Computed values

AgTlO₂ in R-3m, no. 166, Au substituting for Ag (Au(Ag)), dopant: Au, 25%; PBEsol; N(E) within ~0.4 eV of EF: 0.290 states/eV per atom
KSr₂RuO₅ in Immm, no. 71; HISS (remark: not the ground state); theoretical Eg: 2.80 eV